We ran r²SCAN+U on PbInPuCl6 [P-31c] and found that its magnetisation is 0.19 T.
When TaBS [R-3m] is calculated with r²SCAN+rVV10 (remark: metallic, and in good metals electrons carry most of the heat), the bulk over shear modulus is 1.57, the longitudinal sound speed is 4.21 km/s, the transverse sound speed is 2.47 km/s, the mean sound speed is 2.74 km/s, the Debye temperature is 339 K and the minimum lattice thermal conductivity is 0.88 W/(m K).
When monoclinic Ba6Po5Se [C2/m, #12] is calculated with r²SCAN+rVV10, the mean Bader charge (Ba) is 1.39 e, the mean Bader charge (Po) is -1.37 e and the mean Bader charge (Se) is -1.47 e.
When cubic cobalt palladium sulfide (Co5PdS8) [F-43m, #216] is calculated with r2SCAN, the interband ε2 (0.5 eV) is 32, the interband ε2 (0.75 eV) is 53, the interband ε2 (1 eV) is 21, the interband ε2 (1.25 eV) is 13, the interband ε2 (1.5 eV) is 12 and the interband ε2 (2 eV) is 15.
When CsPbPdF6 [Imma] is calculated with r2SCAN, the hole mass (along b) is 0.62 m_e, the hole mass (along c) is 6.5 m_e and the hole mass (along a) is 12 m_e.
When tetragonal potassium chromium chloride (K4Cr3Cl10) [I4/mmm, #139] is calculated with r²SCAN+U+rVV10, the magnetisation is 0.33 T and the spin polarisation at Fermi level is 100 %.
When rhombohedral Cs2Sr(CO3)2 [R-3m, #166] is calculated with r2SCAN, the electron effective mass is 0.95 m_e.
When orthorhombic thallium bismuth copper sulfide (TlBi2CuS4) [Cmcm, #63] is calculated with r²SCAN+rVV10, the field gradient Vzz (Cu) is -4.25 ×10²¹ V/m², the field gradient's asymmetry (Cu) is 0.91, the quadrupole coupling size (Cu) is 22.6 MHz and the highest NQR line (Cu) is 12.7 MHz.